First-principles data

- Cl substituting for Cu at the (112)[1-10] symmetric tilt grain boundary in θ-CuAl2, substituting for Cu 0.5 Å from the boundary plane, one solute atom per 0.83 nm²: r²SCAN (remark: not checked against measurements; the solute relaxes over 1 Å off that site) segregation energy from a substitutional site in bulk CuAl2 (negative if bound) -1.48 eV